{"compound": "CaYAu3", "space_group": "Cmcm, #63", "method": "r²SCAN", "electrons per atom (filled shells, Y 4d)": 2.0, "band centre from the Fermi level (filled shells, Y 4d) [eV]": -2.83, "electrons per atom (filled shells, Au 5d)": 9.7, "band centre from the Fermi level (filled shells, Au 5d) [eV]": -4.77}
{"compound": "Rb3Au3Bi2", "space_group": "R-3m", "method": "r²SCAN+rVV10", "electrons per atom (filled shells, Bi 6p)": 4.1, "band centre from the valence band top (filled shells, Bi 6p) [eV]": -1.63}
{"compound": "RhCuGe2", "space_group": "Pmc21, #26", "method": "r²SCAN", "electrons per atom (filled shells, Rh 4d)": 8.4, "band centre from the Fermi level (filled shells, Rh 4d) [eV]": -3.16, "electrons per atom (filled shells, Cu 3d)": 9.7, "band centre from the Fermi level (filled shells, Cu 3d) [eV]": -3.88, "electrons per atom (filled shells, Ge 4s)": 1.5, "band centre from the Fermi level (filled shells, Ge 4s) [eV]": -9.04}
{"compound": "Rb4BeSb2", "space_group": "R-3m, #166", "method": "r²SCAN+rVV10", "electrons per atom (filled shells, Rb 4p)": 6.0, "band centre from the valence band top (filled shells, Rb 4p) [eV]": -11.87, "electrons per atom (filled shells, Sb 5s)": 1.6, "band centre from the valence band top (filled shells, Sb 5s) [eV]": -7.87, "electrons per atom (filled shells, Sb 5p)": 4.4, "band centre from the valence band top (filled shells, Sb 5p) [eV]": -0.79}
{"compound": "Pt6SnTe2", "space_group": "I4mm, #107", "method": "r²SCAN", "electrons per atom (filled shells, Pt 5d)": 9.0, "band centre from the Fermi level (filled shells, Pt 5d) [eV]": -3.59, "electrons per atom (filled shells, Sn 5s)": 1.4, "band centre from the Fermi level (filled shells, Sn 5s) [eV]": -8.78, "electrons per atom (filled shells, Sn 5p)": 2.5, "band centre from the Fermi level (filled shells, Sn 5p) [eV]": -5.46}
{"compound": "LaY2Co2", "space_group": "C2/c, #15", "method": "r²SCAN", "electrons per atom (filled shells, Co 3d)": 7.9, "band centre from the Fermi level (filled shells, Co 3d) [eV]": -1.90}
{"compound": "C30H22Cl6N6Pd", "space_group": "P-1, #2", "method": "r²SCAN+rVV10", "electrons per atom (filled shells, H 1s)": 0.7, "band centre from the valence band top (filled shells, H 1s) [eV]": -6.49, "electrons per atom (filled shells, Cl 3p)": 5.1, "band centre from the valence band top (filled shells, Cl 3p) [eV]": -3.75}
{"compound": "K4InCl5", "space_group": "C2/m", "method": "r²SCAN+rVV10", "electrons per atom (filled shells, K 3p)": 6.0, "band centre from the valence band top (filled shells, K 3p) [eV]": -12.46, "electrons per atom (filled shells, In 5s)": 1.9, "band centre from the valence band top (filled shells, In 5s) [eV]": -1.93, "electrons per atom (filled shells, In 5p)": 0.8, "electrons per atom (filled shells, Cl 3p)": 5.7}
{"compound": "C4H4N6S4Zn", "space_group": "P212121, #19", "method": "r²SCAN+rVV10", "electrons per atom (filled shells, Zn 3d)": 10, "band centre from the valence band top (filled shells, Zn 3d) [eV]": -5.72, "electrons per atom (filled shells, C 2p)": 2.1, "band centre from the valence band top (filled shells, C 2p) [eV]": -5.80, "electrons per atom (filled shells, N 2p)": 3.7, "band centre from the valence band top (filled shells, N 2p) [eV]": -5.21}
{"compound": "YMgCu2", "space_group": "Fm-3m, #225", "method": "r²SCAN", "electrons per atom (filled shells, Y 4d)": 2.7, "band centre from the Fermi level (filled shells, Y 4d) [eV]": -1.98, "electrons per atom (filled shells, Cu 3d)": 9.7, "band centre from the Fermi level (filled shells, Cu 3d) [eV]": -3.03}
{"compound": "Tl2CoBr2F2", "space_group": "C2/m, #12", "method": "r²SCAN+U+rVV10", "electrons per atom (filled shells, Tl 6s)": 1.9, "band centre from the valence band top (filled shells, Tl 6s) [eV]": -2.98, "electrons per atom (filled shells, Tl 6p)": 0.6, "band centre from the valence band top (filled shells, Tl 6p) [eV]": -3.01, "electrons per atom (filled shells, Co 3d)": 7.2, "band centre from the valence band top (filled shells, Co 3d) [eV]": -3.06}
{"compound": "C18H28Br2", "space_group": "P-1, #2", "method": "r²SCAN+rVV10", "electrons per atom (filled shells, C 2p)": 3.2, "electrons per atom (filled shells, H 1s)": 0.7, "band centre from the valence band top (filled shells, H 1s) [eV]": -4.35, "electrons per atom (filled shells, Br 4p)": 5.1, "band centre from the valence band top (filled shells, Br 4p) [eV]": -2.23}
{"compound": "NiPdTe", "space_group": "Pnma, #62", "method": "r²SCAN", "electrons per atom (filled shells, Ni 3d)": 8.9, "band centre from the Fermi level (filled shells, Ni 3d) [eV]": -2.01, "electrons per atom (filled shells, Pd 4d)": 9.3, "band centre from the Fermi level (filled shells, Pd 4d) [eV]": -2.98, "electrons per atom (filled shells, Te 5s)": 1.7, "band centre from the Fermi level (filled shells, Te 5s) [eV]": -12.91}
{"compound": "SrAu3In4", "space_group": "P4/mmm, #123", "method": "r²SCAN", "electrons per atom (filled shells, Au 5d)": 9.6, "band centre from the Fermi level (filled shells, Au 5d) [eV]": -4.95, "electrons per atom (filled shells, In 5s)": 1.3, "band centre from the Fermi level (filled shells, In 5s) [eV]": -5.50, "electrons per atom (filled shells, In 5p)": 2.2, "band centre from the Fermi level (filled shells, In 5p) [eV]": -3.39}
{"compound": "Zr4TiBi", "space_group": "C2/c, #15", "method": "r²SCAN", "electrons per atom (filled shells, Zr 4d)": 3.1, "band centre from the Fermi level (filled shells, Zr 4d) [eV]": -1.31, "electrons per atom (filled shells, Ti 3d)": 2.9, "band centre from the Fermi level (filled shells, Ti 3d) [eV]": -1.10, "electrons per atom (filled shells, Bi 6s)": 1.6, "band centre from the Fermi level (filled shells, Bi 6s) [eV]": -11.56}
{"compound": "Sc11Pd4Zn9", "space_group": "Cmmm, #65", "method": "r²SCAN", "electrons per atom (filled shells, Sc 3d)": 2.0, "band centre from the Fermi level (filled shells, Sc 3d) [eV]": -1.80, "electrons per atom (filled shells, Pd 4d)": 9.3, "band centre from the Fermi level (filled shells, Pd 4d) [eV]": -3.83, "electrons per atom (filled shells, Zn 3d)": 9.9, "band centre from the Fermi level (filled shells, Zn 3d) [eV]": -7.23}